GGA-PBE predicts that a slab cut parallel to the (110) plane of MgO (about 10 Å thick, with Zn for the outermost Mg) has an EA of 4.50 eV.

HSEsol gives a sheet of SnGeSe2 (Pmc21) (2 layers) (remark: doubtful) an EA of 3.97 eV.

RPBE gives the Al5P3As2 (100) surface (Imm2) (7.9 Å film) an EA of 4.20 eV.

HSEsol gives the Zn3CdMgSe5 (100) surface (Imm2) (6.1 Å film) an EA of 3.65 eV.

GGA-PBEsol gives the In2AlGa3N6 (10-10) surface (P31m) (4.9 Å film) an EA of 4.45 eV.

GGA-PBE predicts that a neutral Mo-on-Se antisite in a sheet of MoSe2 (under -1% of biaxial strain in its plane, 36-atom cell) (remark: doubtful) has an EA of 4.43 eV.

r²SCAN gives a 2D sheet of In2SeS (R3m) (4 layers) (remark: doubtful) an EA of 4.45 eV.

GGA-PBE predicts that the tetragonal WBaO4 (001) surface (12.9 Å film) has an EA of 2.42 eV.

GGA-PBE predicts that the (010) surface of ZrTiO4 (P21212) (10.3 Å film) has an EA of 3.80 eV.

GGA-PBEsol predicts that the CsI3 (001) surface (Pnma) (15.1 Å film) has an EA of 4.01 eV.

WC predicts that the Ta2O5 (010) surface (Cmmm) (13.0 Å film) has an EA of 4.65 eV. Measurements on Ta2O5 (phase not stated) find an electron affinity of 3.3 eV.

HSE06@PBE predicts that the Si-I (111) surface (12.6 Å film, hydrogen-capped) has an EA of 3.50 eV.

GGA-PBE gives a 2D sheet of GeBiSbTe4 (remark: doubtful) an EA of 4.66 eV.

GGA-PBE gives the AlGaN2 (11-20) surface (P3m1) (7.9 Å film) an EA of 3.64 eV.

GGA-PBE gives the (11-20) surface of HfSiC2 (P3m1) (6.6 Å film) an EA of 2.83 eV.

HSE predicts that a 2D sheet of 1T-SnSe2 (3 layers) has an EA of 5.14 eV. In experiments on SnSe2 (P-3m1), the electron affinity is 5.18 eV (n-type).

PBE0@PBE gives a 2D sheet of MoSSe (Pm) (1 layer) (remark: doubtful) an EA of 3.62 eV.

PW91 predicts that the ilmenite-type TiZnO3 (0001) surface (R-3) (9.2 Å film) has an EA of 3.39 eV.

GGA-PBE predicts that the ScGdO3 (100) surface (Pnma) (11.5 Å film) has an EA of 2.82 eV.

GGA-PBEsol predicts that the Al2GaIn2As5 (11-20) surface (R3m) (4.1 Å film) has an EA of 3.71 eV.

BLYP predicts that the SrCl2 (100) surface (Pnnm) (16.5 Å film) has an EA of 2.27 eV.

DFT-LDA predicts that a 2D sheet of PtSnTiSe6 (Cm) (1 layer) has an EA of 5.08 eV.

GGA-PBEsol predicts that the (110) surface of CuAlTe2 (I-42d) (4.2 Å film) has an EA of 3.74 eV.

GGA-PBEsol gives the (111) surface of Cs2SnI6 (Fm-3m) (6.7 Å film) an EA of 5.13 eV.